First-principles data

crystal & case & theory & remark & result \\
\hline
(0001)-oriented α-Al$_{2}$O$_{3}$ with its surface hydroxylated to 15.3 bridging OH per nm² & Al atom (in AlClHO; bonded to O and Cl, and to 3 O of the surface) of the adsorbed product of the step O-AlCl2* + H2O → O-AlCl(OH)* + HCl (earlier: AlCl3 monomer binds at O-H and loses Cl as HCl), adsorption density 0.73 nm⁻² & PBEsol ΔSCF on r2SCAN+rVV10 geometries & not checked against measurements; the product may have lower forms & ΔBE(Al 2p3/2) vs. gas-phase AlCl$_{3}$ (reference Al bonded to 3 Cl) -4.40 eV \\
clean RuAl(110) & surface Al atom (bonded to 6 Ru and 4 Al, and to Ta of the adsorbate; level with the adsorbate-free surface's top heavy atom; one of 2 alike) beside reacted TaCl5 (split into Cl4Ta (on Al and Ru) and Cl (on Al and Ru)), adsorption density 1.00 nm⁻² & r2SCAN ΔSCF on r2SCAN+rVV10 geometries & its lab check passed, but had no case like this; other products may be lower & Al 2p3/2 core-level shift with respect to the substrate line 0.29 eV; initial-state term of ΔE$_{B}$(Al 2p3/2) relative to the substrate line 0.47 eV; final-state (screening) contribution to the Al 2p3/2 binding energy shift from the substrate line -0.18 eV \\